DFT results

Calculations on a surface Rh atom (bonded to H and 9 Rh, and to C of the adsorbate; 0.3 Å above the adsorbate-free surface's top heavy atom) beside the adsorbed product of the step C5H5* → C5H4* + H* (earlier: Cp is adsorbed alone) on bare Rh(111) (coverage 1.01 per nm²) with r2SCAN ΔSCF on r2SCAN+rVV10 geometries (remark: its lab check passed, but had no case like this; the product may have lower forms) yield an EB(Rh 3d5/2) (EF = 0, calibrated to one experimental line) of 307.26 eV, a binding energy offset of the rhodium 3d5/2 photoemission peak from the substrate's own peak of 0.04 eV, a Rh 3d5/2 BE shift from the substrate line (initial-state part only) of -0.23 eV and a Rh 3d5/2 core-level shift from the substrate line (final-state part only) of 0.27 eV.